Simulation summary

According to LAK ΔSCF on r2SCAN geometries, a Ga atom (with a share of the trapped electrons; neighbours O at 1.93, 1.94 and 2.00 Å; nearest metal In at 2.63 Å; 1.86 Å from the defect) at an O vacancy (charge 0; the missing O was bonded to 1 In and 2 Ga; nearest metals Ga at 1.9 Å, In at 2.2 Å, Ga at 3.0 Å, In at 3.0 Å and Zn at 3.5 Å) in amorphous InGaZnO4 (remark: not checked against measurements; a learned potential made the glass; includes a lasting rearrangement of the glass) has a Ga 2p XPS binding energy shift vs. the mean over Ga atoms in the defect-free film of -0.17 eV.